Relaxed structures from a DFT study of these cases:
- an O vacancy with 2 N in place of 2 O beside it near the interface of amorphous HfO2 on monolayer WS2
- an O vacancy near the interface of amorphous HfO2 on monolayer WS2

They can include metastable forms and reference structures, such as a clean host or a free molecule. Learned potentials proposed many of the starting structures, and made any amorphous part.

A periodic cell (H8Hf46N2O93S32W16, charge +1, net moment 1 μB), relaxed in r2SCAN+rVV10:
197
Lattice="12.6808 0 0 0 10.9819 0 0 0 19.6542" pbc="T T T"
S 1.43 1.357 1.545
S 4.565 1.36 1.547
S 7.723 1.352 1.487
S 10.946 1.354 1.506
S 6.138 4.098 1.518
S 9.341 4.081 1.486
S 12.536 4.085 1.507
S 1.434 6.84 1.518
S 7.725 6.84 1.487
S 10.935 6.827 1.464
S 3.015 9.604 1.533
S 6.149 9.598 1.538
S 9.344 9.601 1.488
S 12.544 9.605 1.48
S 2.996 4.097 1.57
S 4.555 6.857 1.562
W 9.326 0.444 3.037
W 9.328 5.926 3.028
W 10.948 8.668 3.017
W 2.997 0.437 3.119
W 6.163 0.441 3.095
W 12.519 0.43 3.084
W 1.411 3.182 3.119
W 4.584 3.184 3.118
W 7.747 3.186 3.051
W 10.929 3.192 3.062
W 2.994 5.93 3.122
W 6.164 5.93 3.084
W 12.516 5.923 3.057
W 1.422 8.672 3.072
W 4.583 8.68 3.115
W 7.75 8.668 3.055
S 7.762 1.365 4.625
S 10.889 1.35 4.601
S 9.334 4.11 4.611
S 12.49 4.114 4.647
S 7.769 6.845 4.619
S 10.902 6.836 4.574
S 9.361 9.569 4.566
S 12.512 9.57 4.603
S 1.399 1.345 4.685
S 4.587 1.351 4.68
S 2.999 4.101 4.697
S 6.192 4.103 4.65
S 1.394 6.847 4.652
S 4.597 6.843 4.675
S 2.987 9.576 4.671
S 6.192 9.586 4.661
H 11.332 7.908 6.63
H 8.714 9.957 6.726
H 8.815 3.462 7.124
O 11.7 10.683 7.148
O 12.122 7.828 7.178
O 11.762 2.518 7.267
O 8.92 10.674 7.334
Hf 10.445 1.135 7.418
H 6.091 5.484 7.439
O 6.585 6.318 7.555
O 3.398 6.72 7.682
O 5.15 3.959 7.829
O 8.733 2.872 7.893
O 4.21 9.948 7.899
N 1.253 4.706 8.017
O 1.822 10.055 7.983
O 5.084 1.212 8.275
Hf 3.344 4.793 8.318
Hf 12.636 6.189 8.369
Hf 12.624 9.534 8.426
O 11.178 4.846 8.52
O 7.455 8.944 8.547
Hf 3.034 0.795 8.558
Hf 6.473 2.712 8.649
Hf 3.154 8.378 8.646
Hf 0.106 3.175 8.817
Hf 5.913 10.258 8.859
O 1.144 7.779 9.018
O 0.974 1.329 9.229
O 7.412 0.713 9.262
Hf 7.105 6.989 9.284
O 10.371 0.691 9.358
N 3.064 2.856 9.405
O 9.092 6.404 9.379
O 10.653 8.821 9.423
Hf 9.028 10.004 9.414
O 7.376 4.505 9.598
O 5.178 8.063 9.572
Hf 9.508 4.38 9.676
O 3.566 5.446 10.22
O 3.073 0.095 10.344
O 11.172 3.124 10.364
O 12.224 6.492 10.393
O 0.357 9.825 10.415
O 5.918 2.587 10.544
O 0.846 3.714 10.693
O 2.951 8.279 10.77
O 5.683 10.612 10.787
O 8.593 2.734 10.945
Hf 10.166 7.326 10.932
O 8.412 8.509 10.874
O 6.393 6.26 11.136
Hf 1.117 0.617 11.206
Hf 0.808 7.996 11.195
Hf 10.262 1.56 11.26
Hf 4.486 6.946 11.3
O 8.838 10.942 11.293
Hf 7.046 1.078 11.401
O 10.239 5.29 11.381
Hf 2.754 3.917 11.486
Hf 6.748 4.205 11.613
Hf 12.221 4.762 11.829
Hf 3.974 10.179 11.947
O 1.484 5.606 12.021
O 11.585 8.23 12.109
O 12.002 0.84 12.177
O 1.995 2.104 12.328
O 4.844 4.277 12.346
O 5.169 8.599 12.477
O 1.993 10.286 12.51
Hf 8.233 9.304 12.777
O 6.869 2.447 13.019
O 8.158 4.713 13.042
O 9.262 7.397 13.005
O 4.521 0.638 13.077
O 1.44 7.942 13.068
O 9.774 1.739 13.247
O 3.728 6.594 13.198
O 7.095 10.884 13.158
O 12.327 3.56 13.428
O 9.932 9.857 13.514
O 2.712 4.097 13.678
O 12.143 6.14 13.663
Hf 1.775 6.131 14.038
Hf 11.14 0.424 14.143
Hf 11.02 7.979 14.078
Hf 1.365 2.574 14.237
O 6.001 5.977 14.245
Hf 8.524 3.052 14.285
Hf 8.039 6.309 14.418
Hf 5.021 7.782 14.351
O 7.175 8.341 14.398
Hf 1.569 9.489 14.424
Hf 5.893 0.917 14.463
Hf 4.597 4.505 14.455
O 12.213 9.646 14.531
O 1.75 0.546 14.768
O 3.532 9.115 14.847
O 4.763 2.533 15.137
Hf 11.553 4.797 15.243
O 9.989 6.198 15.159
O 12.442 1.747 15.385
O 0.927 4.603 15.389
O 1.298 7.576 15.418
O 7.515 1.822 15.535
O 10.187 3.274 15.464
O 7.819 4.552 15.531
O 3.405 5.848 15.523
O 5.694 10.32 15.667
O 10.163 0.563 15.821
O 9.933 8.73 15.877
O 2.266 2.625 16.169
O 5.229 7.831 16.385
O 11.964 6.543 16.485
O 7.838 6.958 16.49
O 5.278 4.516 16.632
Hf 7.06 8.92 16.616
O 1.623 9.682 16.705
Hf 1.281 0.729 16.794
Hf 3.879 9.53 16.87
Hf 11.216 2.097 17.073
Hf 4.238 2.497 17.122
Hf 10.144 7.133 17.133
O 8.066 10.556 17.149
O 11.804 4.09 17.213
O 3.343 0.551 17.346
Hf 7.188 5.092 17.345
Hf 0.803 7.748 17.302
Hf 1.215 4.015 17.351
Hf 10.238 10.2 17.37
O 12.047 0.139 17.452
Hf 7.742 1.585 17.509
Hf 3.795 6.01 17.486
O 3.059 7.933 17.835
O 5.802 1.587 17.932
O 1.614 5.949 17.911
O 11.569 8.488 17.967
O 0.537 2.232 18.062
O 3.246 4.024 18.095
O 9.728 1.288 18.216
O 7.822 3.462 18.16
O 5.636 9.486 18.159
O 9.152 5.685 18.256
O 8.907 8.539 18.253
O 5.675 6.128 18.535
H 5.816 10.37 18.519
H 9.529 4.894 18.658
H 5.839 6.94 19.031
H 8.791 8.384 19.196

A periodic cell (H8Hf46N2O93S32W16, charge +3, net moment 1 μB), relaxed in r2SCAN+rVV10:
197
Lattice="12.6808 0 0 0 10.9819 0 0 0 19.6542" pbc="T T T"
S 10.877 6.952 1.441
S 1.377 1.486 1.522
S 4.516 1.493 1.525
S 7.676 1.483 1.476
S 10.892 1.489 1.5
S 2.946 4.223 1.544
S 6.093 4.218 1.507
S 9.289 4.203 1.484
S 12.48 4.208 1.491
S 1.381 6.967 1.481
S 4.51 6.986 1.53
S 7.676 6.965 1.466
S 2.965 9.736 1.499
S 6.099 9.736 1.511
S 9.289 9.739 1.46
S 12.488 9.739 1.451
W 9.274 0.572 3.025
W 7.696 3.311 3.047
W 9.275 6.054 3.013
W 12.465 6.054 3.028
W 1.372 8.8 3.034
W 7.697 8.799 3.027
W 10.894 8.799 2.988
W 2.946 0.567 3.091
W 6.111 0.572 3.076
W 12.47 0.557 3.064
W 1.362 3.309 3.097
W 4.531 3.313 3.1
W 10.879 3.323 3.058
W 2.944 6.06 3.087
W 6.113 6.058 3.063
W 4.532 8.811 3.08
S 10.853 6.97 4.546
S 9.306 9.691 4.541
S 7.706 1.487 4.617
S 10.841 1.475 4.591
S 6.134 4.235 4.636
S 9.28 4.242 4.605
S 12.449 4.254 4.627
S 1.346 6.979 4.617
S 4.541 6.976 4.642
S 7.713 6.979 4.596
S 2.936 9.703 4.635
S 6.138 9.713 4.634
S 12.465 9.689 4.57
S 1.353 1.47 4.66
S 4.532 1.478 4.66
S 2.946 4.239 4.673
H 11.319 7.915 6.56
H 8.862 10.054 6.693
H 8.792 3.482 7.066
O 11.674 10.737 7.11
O 12.036 7.853 7.206
O 11.941 2.53 7.264
O 8.964 10.758 7.348
Hf 10.473 1.224 7.383
H 6.139 5.503 7.412
O 6.607 6.349 7.54
O 3.317 6.664 7.683
O 8.766 2.907 7.853
O 5.196 3.995 7.91
O 4.194 9.932 7.883
O 1.803 10.023 7.944
N 2.577 2.787 8.154
O 5.075 1.201 8.315
Hf 3.407 4.775 8.346
O 1.184 4.92 8.407
Hf 12.568 9.588 8.394
Hf 2.998 0.701 8.476
O 11.177 4.738 8.523
Hf 12.452 6.258 8.469
Hf 6.494 2.681 8.632
Hf 3.1 8.359 8.589
O 7.492 8.981 8.555
Hf 0.266 3.075 8.77
Hf 5.907 10.248 8.848
O 1.065 7.808 9.009
O 7.44 0.705 9.266
O 10.411 0.819 9.339
O 0.818 1.184 9.296
O 9.117 6.445 9.348
Hf 7.118 7.027 9.257
O 10.656 8.843 9.43
Hf 9.056 10.072 9.409
N 2.809 2.918 9.502
O 5.199 8.086 9.518
Hf 9.466 4.431 9.614
O 7.397 4.516 9.575
O 3.712 5.372 10.278
O 3.061 0.133 10.362
O 0.266 9.849 10.388
O 6.012 2.584 10.541
O 12.208 6.493 10.462
O 11.767 3.125 10.568
O 2.93 8.251 10.678
O 5.698 10.612 10.783
O 8.814 2.829 10.881
O 8.417 8.553 10.885
Hf 10.137 7.351 10.967
O 6.412 6.255 11.126
Hf 1.108 0.561 11.213
Hf 4.512 7.002 11.232
Hf 0.776 8.096 11.156
O 8.939 0.022 11.295
Hf 10.401 1.601 11.282
O 10.212 5.271 11.336
Hf 7.108 1.036 11.387
Hf 3.05 3.83 11.577
Hf 6.822 4.208 11.618
O 1.445 5.093 11.879
Hf 3.986 10.201 11.939
Hf 12.122 4.755 11.956
O 11.561 8.237 12.129
O 1.832 2.221 12.183
O 12.029 0.744 12.253
O 4.93 4.099 12.407
O 1.961 10.121 12.439
O 5.13 8.583 12.478
Hf 8.209 9.246 12.809
O 6.961 2.392 12.973
O 9.248 7.341 12.996
O 1.435 7.753 12.984
O 4.47 0.665 13.08
O 8.21 4.664 13.053
O 3.703 6.479 13.063
O 7.058 10.822 13.11
O 9.815 1.711 13.241
O 12.218 3.482 13.473
O 12.112 6.058 13.614
O 9.897 9.797 13.558
O 2.802 3.973 13.724
Hf 1.82 6.013 13.998
Hf 10.988 7.925 14.11
Hf 11.128 0.346 14.165
Hf 1.318 2.519 14.216
O 6.002 5.9 14.176
Hf 8.54 2.99 14.311
Hf 4.974 7.669 14.321
Hf 8.027 6.251 14.432
O 7.142 8.271 14.382
Hf 1.556 9.37 14.372
Hf 5.903 0.847 14.463
Hf 4.665 4.404 14.536
O 12.208 9.55 14.536
O 1.693 0.468 14.668
O 3.522 9.052 14.791
O 4.803 2.436 15.188
O 9.975 6.12 15.153
O 0.933 4.518 15.339
Hf 11.536 4.723 15.273
O 12.428 1.691 15.395
O 3.458 5.848 15.449
O 1.333 7.452 15.354
O 7.516 1.739 15.524
O 10.164 3.213 15.528
O 7.763 4.485 15.521
O 5.677 10.267 15.652
O 10.15 0.508 15.839
O 9.921 8.653 15.88
O 2.253 2.527 16.123
O 5.207 7.761 16.339
O 11.964 6.506 16.413
O 7.825 6.894 16.487
O 5.266 4.481 16.617
Hf 7.038 8.847 16.613
O 1.609 9.596 16.615
Hf 1.252 0.645 16.737
Hf 3.866 9.456 16.83
Hf 11.209 2.029 17.101
Hf 4.219 2.368 17.145
Hf 10.15 7.071 17.145
O 8.055 10.474 17.129
O 11.825 4.039 17.214
O 3.313 0.463 17.317
Hf 1.231 3.92 17.328
Hf 0.81 7.675 17.256
O 12.045 0.06 17.432
Hf 7.187 5.03 17.363
Hf 10.226 10.136 17.39
Hf 7.739 1.503 17.514
Hf 3.791 5.952 17.464
O 1.621 5.872 17.841
O 3.038 7.87 17.793
O 5.8 1.498 17.939
O 11.588 8.405 17.949
O 0.539 2.146 18.034
O 7.82 3.385 18.138
O 3.242 3.942 18.054
O 5.612 9.388 18.132
O 9.722 1.19 18.231
O 9.145 5.615 18.237
O 8.926 8.475 18.263
O 5.649 6.061 18.519
H 5.793 10.248 18.545
H 9.517 4.852 18.697
H 5.803 6.809 19.11
H 8.798 8.303 19.202

A periodic cell (H8Hf46N2O93S32W16, charge +6), relaxed in r2SCAN+rVV10:
197
Lattice="12.6808 0 0 0 10.9819 0 0 0 19.6542" pbc="T T T"
S 7.689 1.671 1.445
S 10.862 7.134 1.431
S 1.354 7.161 1.415
S 2.966 9.916 1.434
S 9.291 9.918 1.43
S 12.465 9.915 1.404
S 1.362 1.663 1.452
S 4.524 1.673 1.452
S 10.875 1.682 1.465
S 2.942 4.418 1.46
S 6.121 4.405 1.466
S 9.294 4.388 1.487
S 12.451 4.395 1.45
S 7.693 7.149 1.451
S 4.529 7.184 1.47
S 6.114 9.924 1.476
W 12.452 0.735 3.006
W 2.945 0.752 3.013
W 6.115 0.76 3.026
W 9.275 0.752 2.996
W 1.354 3.495 3.018
W 4.531 3.498 3.017
W 7.702 3.491 3.029
W 10.876 3.497 3.048
W 6.113 6.247 3.023
W 9.279 6.236 3.015
W 12.462 6.239 2.994
W 2.938 6.267 2.999
W 1.366 8.992 2.975
W 4.532 9.002 3.029
W 7.702 8.989 3.003
W 10.89 8.985 2.971
S 2.945 4.45 4.54
S 10.871 7.163 4.539
S 9.307 9.884 4.532
S 12.476 9.875 4.534
S 1.34 1.647 4.56
S 10.842 1.635 4.577
S 4.529 1.664 4.576
S 7.703 1.661 4.589
S 6.111 4.413 4.583
S 9.281 4.417 4.603
S 12.468 4.428 4.593
S 1.355 7.176 4.55
S 4.521 7.165 4.588
S 7.704 7.173 4.567
S 2.933 9.902 4.573
S 6.127 9.907 4.596
H 11.511 7.438 6.634
H 6.471 5.518 6.756
H 8.574 9.91 6.811
N 2.737 2.275 6.927
N 2.861 3.368 6.98
H 8.677 3.406 7.032
O 11.296 10.504 7.133
O 6.974 6.123 7.309
Hf 10.169 1.074 7.393
O 11.636 2.337 7.42
O 12.127 7.568 7.379
O 8.446 10.594 7.491
O 2.345 6.528 7.686
O 8.659 2.834 7.823
O 1.727 9.945 7.881
O 5.12 3.997 8.033
O 4.244 9.731 8.063
O 4.999 1.208 8.173
Hf 3.017 0.453 8.399
Hf 12.368 9.445 8.358
Hf 3.59 5.118 8.509
Hf 2.941 8.257 8.545
Hf 6.093 10.386 8.544
O 11.434 4.799 8.63
Hf 0.313 6.141 8.629
Hf 6.486 2.709 8.699
O 1.451 4.432 8.833
O 7.25 8.729 8.838
Hf 12.659 3.036 8.878
O 4.649 6.865 9.003
Hf 7.088 6.651 9.142
O 1.304 1.543 9.246
O 1.016 7.958 9.257
O 10.228 0.685 9.363
O 7.343 0.793 9.371
O 9.097 6.39 9.403
O 10.628 8.788 9.479
Hf 9.579 4.426 9.612
O 7.431 4.46 9.572
Hf 8.965 9.916 9.571
O 0.191 10.08 10.245
O 3.075 0.175 10.319
O 3.626 4.996 10.476
O 5.601 10.328 10.503
O 5.919 2.577 10.585
O 11.709 2.993 10.648
O 12.452 6.434 10.608
O 3.133 8.326 10.584
O 8.906 2.935 10.888
Hf 10.199 7.286 11.039
O 8.534 8.483 11.024
O 6.348 6.147 11.089
Hf 1.098 0.645 11.185
Hf 4.462 6.843 11.235
O 10.3 5.247 11.321
Hf 0.708 8.329 11.299
Hf 10.249 1.506 11.351
O 8.737 10.969 11.359
Hf 6.738 0.853 11.468
Hf 6.925 4.095 11.693
Hf 3.993 10.089 11.814
Hf 3.184 3.769 12.039
Hf 12.188 4.733 12.057
O 1.503 4.941 12.182
O 11.582 8.294 12.162
O 12.037 0.755 12.255
O 1.965 2.173 12.276
O 1.892 10.098 12.334
O 5.08 8.443 12.41
O 4.797 0.671 12.706
O 5.111 3.962 12.662
O 7.087 2.28 12.947
Hf 8.287 9.209 12.912
O 3.716 6.281 13.016
O 1.541 7.731 12.979
O 8.269 4.616 13.11
O 9.337 7.285 13.094
O 7.017 10.673 13.198
O 9.823 1.647 13.303
O 12.217 3.434 13.566
O 12.087 6.042 13.629
O 9.971 9.781 13.623
O 2.925 3.889 14.018
Hf 1.877 5.988 14.091
Hf 11.186 0.33 14.216
O 6.038 5.904 14.199
Hf 1.32 2.485 14.338
Hf 4.99 7.621 14.337
Hf 11.033 7.881 14.256
Hf 8.556 2.93 14.378
O 7.154 8.228 14.424
Hf 1.612 9.363 14.405
Hf 5.93 0.804 14.524
Hf 8.051 6.216 14.491
O 12.265 9.521 14.578
O 1.73 0.456 14.69
Hf 4.828 4.367 14.739
O 3.592 9.104 14.746
O 4.787 2.325 15.272
Hf 11.539 4.686 15.306
O 9.948 6.008 15.26
O 0.951 4.519 15.402
O 1.419 7.47 15.37
O 12.451 1.657 15.48
O 7.636 4.411 15.534
O 3.576 5.91 15.479
O 7.504 1.663 15.555
O 10.164 3.165 15.582
O 5.676 10.295 15.746
O 10.193 0.471 15.884
O 9.908 8.595 15.921
O 2.213 2.481 16.232
O 11.966 6.64 16.259
O 5.232 7.787 16.326
O 7.83 6.831 16.53
O 1.644 9.584 16.62
Hf 7.071 8.796 16.663
Hf 1.24 0.62 16.824
O 5.268 4.401 16.755
Hf 3.906 9.449 16.864
O 8.077 10.441 17.129
Hf 11.191 2.011 17.174
Hf 4.207 2.315 17.248
Hf 10.165 7.026 17.207
O 11.801 4.082 17.253
Hf 0.817 7.691 17.274
O 3.306 0.43 17.409
Hf 1.209 3.912 17.41
Hf 7.217 4.99 17.431
Hf 10.226 10.112 17.448
O 12.056 0.021 17.497
Hf 3.78 5.945 17.532
Hf 7.726 1.444 17.581
O 1.59 5.887 17.85
O 3.064 7.859 17.814
O 5.806 1.501 18.035
O 11.598 8.348 18.003
O 0.476 2.144 18.098
O 7.919 3.335 18.117
O 3.209 3.94 18.096
O 5.642 9.29 18.18
O 9.723 1.118 18.279
O 9.143 5.601 18.306
O 8.912 8.442 18.278
O 5.661 6.085 18.518
H 5.832 10.071 18.721
H 9.519 4.85 18.785
H 5.819 6.86 19.076
H 8.747 8.239 19.208

A periodic cell (H8Hf46N2O93S32W16, charge +4), relaxed in r2SCAN+rVV10:
197
Lattice="12.6808 0 0 0 10.9819 0 0 0 19.6542" pbc="T T T"
S 12.248 9.757 1.439
S 1.138 1.509 1.489
S 4.292 1.522 1.492
S 7.466 1.521 1.471
S 10.653 1.531 1.504
S 2.711 4.247 1.508
S 5.883 4.249 1.492
S 9.071 4.245 1.504
S 12.236 4.241 1.488
S 1.145 6.994 1.459
S 4.297 7.01 1.496
S 7.477 7.003 1.469
S 10.652 6.985 1.459
S 2.739 9.763 1.472
S 5.882 9.767 1.5
S 9.066 9.771 1.471
W 9.047 0.605 3.031
W 12.235 0.581 3.037
W 7.474 3.344 3.049
W 2.72 6.085 3.049
W 5.894 6.091 3.044
W 9.061 6.092 3.037
W 12.242 6.085 3.03
W 1.148 8.829 3.012
W 7.475 8.837 3.026
W 10.67 8.829 3.002
W 2.713 0.599 3.06
W 5.887 0.607 3.051
W 1.131 3.332 3.069
W 4.301 3.344 3.067
W 10.652 3.353 3.074
W 4.308 8.84 3.055
S 1.103 1.491 4.609
S 4.303 1.509 4.618
S 7.471 1.516 4.613
S 10.621 1.49 4.6
S 2.716 4.264 4.635
S 5.895 4.266 4.613
S 9.054 4.273 4.621
S 12.24 4.277 4.627
S 1.14 7.008 4.591
S 4.309 7.003 4.617
S 7.483 7.024 4.582
S 10.652 7.011 4.58
S 2.714 9.739 4.608
S 9.081 9.728 4.557
S 12.253 9.72 4.562
S 5.904 9.753 4.62
H 11.504 7.56 6.7
H 8.668 9.966 6.795
N 2.577 2.129 6.881
H 8.706 3.45 7.005
H 6.431 5.456 7.029
O 11.422 10.614 7.181
O 11.582 2.502 7.304
O 7.05 6.145 7.309
Hf 10.221 1.137 7.382
O 12.205 7.675 7.361
O 8.536 10.669 7.456
O 2.557 6.484 7.741
N 3.018 2.828 7.775
O 8.65 2.832 7.759
O 1.86 10.002 7.91
O 5.275 1.236 8.03
O 5.302 4.114 7.971
O 4.362 9.806 7.996
Hf 3.194 0.623 8.287
Hf 3.502 4.811 8.402
Hf 12.565 9.55 8.354
Hf 3.12 8.283 8.541
Hf 6.208 10.418 8.503
Hf 6.59 2.76 8.64
O 11.428 4.922 8.589
Hf 0.356 6.195 8.599
Hf 12.618 3.062 8.822
O 1.383 4.451 8.833
O 7.426 8.793 8.79
Hf 7.104 6.739 9.14
O 4.924 7.157 9.115
O 1.141 7.973 9.196
O 1.022 1.488 9.308
O 7.479 0.803 9.392
O 10.305 0.805 9.367
O 9.166 6.481 9.43
O 10.713 8.878 9.48
O 7.526 4.543 9.571
Hf 9.059 10.007 9.563
Hf 9.662 4.535 9.672
O 3.12 0.365 10.302
O 0.281 10.043 10.299
O 3.701 5.061 10.398
O 6.008 2.618 10.544
O 5.674 10.396 10.459
O 11.613 3.179 10.597
O 12.527 6.484 10.569
O 3.156 8.384 10.588
O 8.911 3.015 10.932
Hf 10.264 7.401 10.996
O 8.597 8.582 11.022
O 6.442 6.179 11.146
Hf 1.164 0.684 11.157
Hf 4.561 6.893 11.184
Hf 10.299 1.607 11.336
Hf 0.845 8.322 11.253
O 8.835 0.061 11.38
Hf 6.823 0.908 11.43
O 10.357 5.374 11.376
Hf 6.996 4.142 11.655
Hf 4.038 10.188 11.721
Hf 3.241 3.839 11.965
Hf 12.247 4.812 12.039
O 1.568 5.028 12.142
O 12.084 0.859 12.221
O 2.004 2.252 12.246
O 11.693 8.312 12.155
O 1.995 10.135 12.336
O 5.122 8.518 12.384
O 5.158 4.007 12.628
O 4.854 0.723 12.688
Hf 8.363 9.284 12.901
O 7.135 2.324 12.954
O 3.807 6.324 13.024
O 1.632 7.773 12.981
O 8.321 4.673 13.111
O 9.399 7.367 13.085
O 7.077 10.726 13.174
O 9.89 1.721 13.306
O 12.291 3.497 13.537
O 10.062 9.844 13.591
O 12.189 6.097 13.652
O 2.968 3.947 13.964
Hf 1.939 6.035 14.072
Hf 11.268 0.4 14.175
O 6.111 5.954 14.235
Hf 11.112 7.949 14.19
Hf 1.395 2.541 14.298
Hf 5.064 7.684 14.287
Hf 8.619 2.987 14.358
O 7.223 8.284 14.408
Hf 1.682 9.408 14.373
Hf 5.986 0.867 14.475
Hf 8.132 6.272 14.476
O 12.342 9.593 14.548
O 1.815 0.504 14.665
Hf 4.856 4.433 14.69
O 3.637 9.098 14.775
O 4.853 2.393 15.239
O 10.051 6.092 15.23
Hf 11.614 4.729 15.315
O 12.532 1.704 15.449
O 1.021 4.546 15.392
O 1.413 7.509 15.359
O 7.563 1.724 15.539
O 7.777 4.481 15.548
O 3.601 5.935 15.488
O 10.237 3.215 15.577
O 5.731 10.339 15.691
O 10.271 0.52 15.848
O 10.025 8.648 15.892
O 2.305 2.527 16.2
O 5.3 7.823 16.309
O 12.057 6.559 16.398
O 7.921 6.902 16.524
Hf 7.12 8.849 16.625
O 1.711 9.623 16.61
O 5.352 4.46 16.714
Hf 1.327 0.66 16.789
Hf 3.965 9.48 16.84
Hf 11.277 2.042 17.146
O 8.146 10.483 17.091
Hf 4.286 2.357 17.214
Hf 10.245 7.077 17.191
O 11.893 4.069 17.252
Hf 0.896 7.713 17.276
O 3.383 0.472 17.377
Hf 1.3 3.94 17.391
Hf 7.292 5.042 17.416
Hf 10.31 10.153 17.397
O 12.132 0.071 17.472
Hf 7.796 1.49 17.548
Hf 3.86 5.98 17.523
O 3.129 7.896 17.804
O 1.696 5.907 17.863
O 5.873 1.512 18.007
O 11.682 8.416 17.974
O 0.59 2.165 18.08
O 7.935 3.376 18.133
O 3.308 3.965 18.089
O 5.708 9.379 18.145
O 9.788 1.17 18.243
O 9.233 5.625 18.28
O 9.018 8.502 18.27
O 5.737 6.118 18.522
H 5.883 10.207 18.616
H 9.608 4.876 18.761
H 5.909 6.854 19.124
H 8.895 8.379 19.219

A periodic cell (H8Hf46N2O93S32W16, charge +5, net moment 1 μB), relaxed in r2SCAN+rVV10:
197
Lattice="12.6808 0 0 0 10.9819 0 0 0 19.6542" pbc="T T T"
S 1.252 7.109 1.435
S 10.759 7.091 1.442
S 9.183 9.879 1.444
S 12.361 9.87 1.419
S 1.253 1.62 1.469
S 4.41 1.632 1.467
S 7.582 1.629 1.454
S 10.768 1.641 1.483
S 9.185 4.348 1.496
S 2.828 4.366 1.48
S 6.005 4.36 1.477
S 12.344 4.351 1.468
S 4.414 7.128 1.481
S 7.587 7.107 1.455
S 2.855 9.874 1.451
S 6 9.878 1.486
W 2.832 0.711 3.035
W 6.005 0.717 3.032
W 9.165 0.711 3.01
W 12.347 0.692 3.02
W 1.245 3.449 3.04
W 7.59 3.45 3.038
W 4.416 3.455 3.038
W 2.831 6.205 3.023
W 6.005 6.202 3.031
W 9.171 6.197 3.024
W 12.354 6.195 3.01
W 1.261 8.944 2.99
W 7.593 8.946 3.009
W 10.783 8.94 2.982
W 4.422 8.954 3.039
W 10.766 3.457 3.062
S 9.197 9.838 4.54
S 12.369 9.829 4.544
S 1.224 1.608 4.583
S 4.423 1.622 4.59
S 7.589 1.62 4.598
S 10.733 1.593 4.591
S 2.831 4.388 4.59
S 6.003 4.373 4.595
S 9.168 4.377 4.612
S 12.357 4.386 4.609
S 1.25 7.126 4.567
S 4.416 7.116 4.6
S 7.595 7.133 4.571
S 10.763 7.121 4.555
S 2.827 9.855 4.588
S 6.019 9.863 4.602
H 11.509 7.493 6.643
H 8.615 9.925 6.804
N 2.75 2.175 6.919
H 6.48 5.456 6.899
H 8.681 3.416 7.02
O 11.337 10.542 7.15
O 7.056 6.123 7.291
Hf 10.189 1.1 7.395
O 11.619 2.397 7.385
O 12.155 7.615 7.362
N 2.998 3.167 7.455
O 8.478 10.61 7.483
O 2.394 6.507 7.69
O 8.649 2.819 7.792
O 1.774 9.962 7.888
O 5.288 4.098 7.997
O 4.287 9.752 8.042
O 5.107 1.214 8.15
Hf 3.063 0.49 8.361
Hf 3.585 5.013 8.447
Hf 12.43 9.478 8.356
Hf 3.01 8.245 8.531
Hf 6.142 10.397 8.528
O 11.428 4.839 8.611
Hf 0.322 6.165 8.616
Hf 6.532 2.724 8.668
O 7.305 8.736 8.832
Hf 12.666 3.046 8.858
O 1.407 4.468 8.879
O 4.71 6.893 9.005
Hf 7.104 6.662 9.132
O 1.065 7.964 9.238
O 1.23 1.516 9.263
O 10.265 0.721 9.369
O 7.415 0.772 9.389
O 9.129 6.423 9.421
O 10.667 8.819 9.479
O 7.493 4.485 9.582
Hf 9.622 4.462 9.641
Hf 8.999 9.944 9.574
O 3.115 0.263 10.32
O 0.228 10.071 10.263
O 3.664 4.993 10.442
O 5.639 10.344 10.489
O 5.971 2.585 10.569
O 11.689 3.056 10.627
O 12.463 6.467 10.597
O 3.16 8.35 10.569
O 8.923 2.955 10.911
Hf 10.237 7.322 11.029
O 8.572 8.517 11.03
O 6.38 6.149 11.098
Hf 1.138 0.658 11.171
Hf 4.495 6.844 11.192
Hf 10.28 1.536 11.348
O 10.326 5.286 11.348
Hf 0.756 8.332 11.281
O 8.788 0.006 11.377
Hf 6.78 0.865 11.454
Hf 6.962 4.105 11.676
Hf 4.024 10.116 11.777
Hf 3.214 3.791 12.009
Hf 12.221 4.756 12.04
O 12.07 0.791 12.246
O 1.534 4.971 12.162
O 11.63 8.31 12.168
O 1.984 2.202 12.265
O 1.94 10.108 12.327
O 5.097 8.453 12.391
O 5.139 3.961 12.65
O 4.829 0.681 12.702
Hf 8.329 9.232 12.912
O 7.116 2.287 12.953
O 3.755 6.277 12.997
O 1.589 7.745 12.97
O 8.297 4.631 13.11
O 9.373 7.309 13.095
O 7.048 10.683 13.192
O 9.86 1.667 13.308
O 12.25 3.458 13.552
O 12.132 6.06 13.627
O 10.016 9.799 13.622
O 2.947 3.907 13.999
Hf 1.909 6.002 14.073
Hf 11.229 0.349 14.202
O 6.073 5.913 14.202
Hf 11.076 7.898 14.243
Hf 1.353 2.505 14.32
Hf 5.019 7.63 14.307
Hf 8.588 2.945 14.371
O 7.185 8.241 14.413
Hf 1.651 9.378 14.386
Hf 5.961 0.824 14.505
Hf 8.087 6.231 14.482
O 12.307 9.54 14.577
O 1.765 0.474 14.676
Hf 4.847 4.383 14.715
O 3.625 9.109 14.748
O 4.818 2.345 15.261
Hf 11.575 4.703 15.298
O 9.987 6.028 15.252
O 0.984 4.532 15.394
O 1.444 7.485 15.356
O 12.487 1.675 15.468
O 7.693 4.43 15.537
O 3.602 5.925 15.466
O 7.535 1.681 15.553
O 10.201 3.182 15.578
O 5.71 10.315 15.734
O 10.232 0.486 15.872
O 9.947 8.611 15.915
O 2.252 2.498 16.218
O 12.003 6.644 16.264
O 5.265 7.799 16.307
O 7.868 6.851 16.525
Hf 7.1 8.81 16.643
O 1.681 9.6 16.61
O 5.305 4.423 16.735
Hf 1.278 0.636 16.808
Hf 3.941 9.463 16.848
O 8.11 10.453 17.122
Hf 11.228 2.027 17.16
Hf 4.241 2.333 17.235
O 11.839 4.094 17.246
Hf 10.201 7.041 17.2
Hf 0.855 7.706 17.262
O 3.342 0.447 17.393
Hf 1.248 3.927 17.397
Hf 7.25 5.006 17.423
Hf 10.263 10.127 17.431
O 12.093 0.038 17.487
Hf 3.818 5.964 17.517
Hf 7.755 1.457 17.573
O 1.63 5.902 17.839
O 3.098 7.875 17.802
O 5.833 1.514 18.028
O 11.638 8.364 17.992
O 0.517 2.159 18.084
O 7.935 3.348 18.12
O 3.249 3.958 18.086
O 5.678 9.297 18.165
O 9.755 1.136 18.264
O 9.179 5.611 18.298
O 8.959 8.458 18.275
O 5.693 6.1 18.514
H 5.867 10.069 18.717
H 9.551 4.863 18.784
H 5.856 6.866 19.081
H 8.805 8.273 19.21
